monoclinic ZrO2 in P21/c, Mn on Zr's site, charge 0, spin 3/2, about C1 symmetry, nucleus: Zr with 7 O at 2.06 to 2.28 Å, 3.3 Å from the atom with the most spin by DD-PBE0 on HSE06 geometries (remark: hardly checked against measurements for such a metal; the isotropic part lacks core polarization) -> axial ⁹¹Zr hyperfine coupling b (A∥ = a + 2b) -0.47 MHz